With r2SCAN+rVV10, we obtain for EuZnIn12Se7S7 (No. 143) a volume of 30.9 Å³/atom. With DFT-r2SCAN, we obtain for CsKAuTeCl (No. 36) a volume of 35.8 Å³/atom. Calculations on Pa2GeO6 (No. 2) with DFT-r2SCAN yield a volume of 14.9 Å³/atom. With DFT-r2SCAN, we obtain for Ag2Si2O5 (No. 140) a volume of 16.2 Å³/atom. With DFT-HSE06, we obtain for NaLa23V7O44(PO4) (No. 1) a volume of 15.9 Å³/atom. Calculations on TlMg3In5Te12 (C2) with r2SCAN+rVV10 yield a volume of 35.3 Å³/atom. With DFT-r2SCAN, we obtain for La3CuSnS7 (No. 173) a volume of 23.7 Å³/atom. Calculations on AlWO4F (No. 15) with r2SCAN+rVV10 yield a volume of 13.7 Å³/atom. With r2SCANh, we obtain for Ag14In7Ga6SbO28 (No. 147) a volume of 13.6 Å³/atom. Calculations on VW8In (P4/nmm) with DFT-r2SCAN yield a volume of 16.6 Å³/atom. With DFT-r2SCAN, we obtain for Zr4TlB7 (P-6m2) a volume of 12.0 Å³/atom. With HSE06+D3, we obtain for NaGeP (No. 160) a volume of 20.6 Å³/atom. With DFT-r2SCAN, we obtain for Ni3ZnGa3Sn (No. 166) a volume of 14.9 Å³/atom. Calculations on CoPt2 (P63/mmc) with DFT-r2SCAN yield a volume of 14.2 Å³/atom. With r2SCAN+rVV10, we obtain for K9Hg5TlTe5 (No. 82) a volume of 34.1 Å³/atom. With r2SCAN+rVV10, we obtain for RbTi4TaO2N4 (No. 194) a volume of 10.7 Å³/atom.